r2SCAN+rVV10 predicts that polar orthorhombic (Pca21) Hf0.5Zr0.5O2 with C on 1.56% of the anion sites and compensating vacancies on 1.56% of the O sites (stress-free, one quasi-random Hf16Zr16CO62 cell, single domain, axis 1 the long one and 3 along the polarization as counted from fluorite) has a clamped-ion piezoelectric constant e33 of 0.60 C/m², an internal-strain part of the piezoelectric constant e33 of -1.71 C/m² and a clamped-ion elastic constant C33 of 448 GPa.

r2SCAN+rVV10 predicts that Al-doped polar orthorhombic Hf0.75Zr0.25O2 (Pca2₁) with Al on 6.25% of cation sites and charge-compensating vacancies on 1.56% of O sites (stress-free, one quasi-random Hf23Zr7Al2O63 cell, single domain, axis 1 the long one and 3 along the polarization as counted from fluorite) has a clamped-ion piezoelectric constant e33 of 0.55 C/m², an internal-strain part of the piezoelectric constant e33 of -1.98 C/m² and a clamped-ion elastic constant C33 of 454 GPa.